First-principles data

We ran rev-vdW-DF2 on the reaction Ir(Me-amd)(CO)2* → Ir(CO)2* + Me-amd* on Ir(111) precovered with 1.9 Me-amd per nm² (1.61 nm² cell, Me-amd: N,N'-dimethylacetamidinate) (remark: this method missed its lab check on clean surfaces' barriers; DFT didn't follow the whole path) and found that its activation barrier from the adsorbed reactant is 0.31 eV, its energy of the transition state relative to the gas-phase reactant is -2.81 eV and its energy of the transition state less that on the clean surface, both relative to the gas is 0.27 eV.
We ran PBEsol (partly with r2SCAN force constants) + T-matrix and Boltzmann transport on interstitial nickel (Ni_i) in 3C-SiC [#216] (net charge +1, 1 unpaired e⁻, 1E20 defects/cc, free-carrier scattering omitted) (remark: the same calculation in r2SCAN missed its lab check on dopants that give free carriers; the defect's scattering is probably a little low; leaves out scattering by the defect's spin or reorientation; may not be converged in the phonon mesh; sensitive to a small gap between the defect's levels) and found that its lattice thermal conductivity at 300 K (free paths limited by boundaries to 20 nm) is 29.2 W/(m K), its lattice thermal conductivity at 300 K (free paths limited by boundaries to 100 nm) is 62.4 W/(m K) and its lattice thermal conductivity at 300 K (free paths limited by boundaries to 1000 nm) is 97.3 W/(m K).
When Ta(NMe2)5 adsorbed on bare wurtzite ZnO(10-10) (undissociated, 0.54 molecules/nm²) is calculated with r2SCAN+rVV10 (remark: not checked against measurements), the adsorption energy (negative if bound) is -2.52 eV.
We ran r2SCAN on HSE06 geometries on the lithium-lithium pair (Li_Mg–Li_Mg) in B1 MgO (charge -1, spin 1/2, about C2v symmetry, nucleus: Mg with 6 O at 2.06 to 2.14 Å, 4.78 Å from the atom with the most spin, mean of 2 alike) (remark: HSE06, which gave the structure, may spread the hole too far; the isotropic part lacks core polarization) and found that its isotropic ²⁵Mg hyperfine coupling a is 0.57 MHz and its axial ²⁵Mg hyperfine coupling b (A∥ = a + 2b) is -0.13 MHz.
When the band of the umbrella of CH3 bonded to O (2 modes per cell) at the reacting site after the step O-Hf(OMe)3* + H2O → O-Hf(OH)(OMe)2* + MeOH (earlier: Hf(OMe)4 monomer binds at O-H and loses OMe as MeOH) on hydroxylated α-cristobalite SiO2(101) (single silanols, 4.9 OH/nm²) (1.6 nm² per periodic cell) is calculated with r2SCAN+rVV10 (remark: such values missed their lab check in r2SCAN+rVV10; the product may have lower forms), the harmonic wavenumber of the band's lowest mode is 1471 cm-1 and the harmonic wavenumber of the band's highest mode is 1475 cm-1.
When a near-interface Si dangling-bond defect (two Ge neighbors, one Si neighbor) in HfO2/SiO2/strained Si0.75Ge0.25(001) (lattice-matched in plane to Si) (0.6 Å into the Si0.75Ge0.25 from interface 4, the lower (001) face of Si0.75Ge0.25 against SiO2, total charge +1, reaction: Si-H → H in one of that atom's back bonds) is calculated with r2SCAN + transition-state theory with a kT/h prefactor (remark: one path at one site in one model; a carrier stays in the bands, so the reacting atoms have another charge; the same calculation in HSE06 missed its lab check), the log10 of the zero-point-corrected forward rate per second (at 125 °C) is -5.1, the log10 of the zero-point-corrected forward rate per second (at 400 °C) is 2.5, the log10 of the zero-point-corrected reverse rate per second (at 125 °C) is 10.3 and the log10 of the zero-point-corrected reverse rate per second (at 400 °C) is 11.6.
When the tantalum-hydrogen pair (Ta_Mo–H_i) in molybdenite (MoS2) [#194] (2H polytype, at the measured lattice, charge 0, atom: S with 2 Mo at 2.42 Å and 1 Ta at 2.43 Å, 2.4 Å from the defect) is calculated with HSE06 ΔSCF on r2SCAN geometries (remark: such values missed their lab check, which had only other elements), the core-level S 2p binding-energy shift (relative to the perfect crystal) is -0.22 eV.
We ran HSE06-D3(BJ)//r2SCAN+rVV10 on the ligand transfer F* + HCOOH → HCOO* + HF, which hands HCOO to a top Zr atom (originally bonded to 5 F and 3 O) on fluorinated monoclinic ZrO2(-111), with 18.0 F per nm² (1.33 nm² cell) (remark: r2SCAN+rVV10 missed its lab check on barriers; the starting site has a lower form; the surface is metastable, as it has a lower form) and found that its activation barrier (from the adsorbed state) is 0.93 eV, its transition-state energy (relative to the separated reactants) is -0.30 eV and its reverse barrier (from the adsorbed products) is 0.00 eV.
We ran LAK on r2SCAN geometries on an O atom (bonded to 3 In at 2.06 to 2.13 Å) in amorphous In-Ga oxide (In:Ga = 2:1) (defect-free, quenched sample 3) (remark: such values missed their lab check; a learned potential made the glass) and found that its quadrupole coupling C_Q of ¹⁷O is 4.45 MHz.
When interstitial C near the interface of SiO2 on 4H-SiC(1-100) (1.0 Å into the amorphous SiO2 from interface 2, bonded to 1 C + 3 Si at charge +2, bonded to 1 C + 2 Si at charge -2) is calculated with TASK (remark: one site in one model; includes a wider rearrangement of the stack; the defect moves or rebonds away from this site; not converged with the cell's size; its depth differs with its charge; the same calculation in HSE06 missed its lab check), the transition level above valence band of 4H-SiC (+2/0) is 0.02 eV.
When the band of the O-H stretch of OH bonded to two Al (3 modes per cell) at the reacting site after the step O-H* + HfI4 → O-HfI3* + HI on hydroxylated α-Al2O3(0001) (15.3 bridging OH/nm²) (1.4 nm² per periodic cell) is calculated with rev-vdW-DF2 (remark: such values missed their lab check in r2SCAN+rVV10; the product may have lower forms), the harmonic wavenumber (intensity-weighted mean) is 3642 cm-1.
We ran DD-PBE0 on HSE06 geometries on the carbon-carbon pair (C_N–C_N) in wurtzite AlN [#186] (charge +1, spin 1/2, about Cs symmetry, nucleus: Al with 3 N at 1.87 to 1.90 Å and 1 C at 2.04 Å, 2.04 Å from the atom with the most spin, mean of 2 alike) (remark: this charge is never the stable one) and found that its quadrupole coupling eQVzz/h of ²⁷Al is 7.13 MHz and its net spin on the atom (in its Voronoi cell) is 0.050 electrons.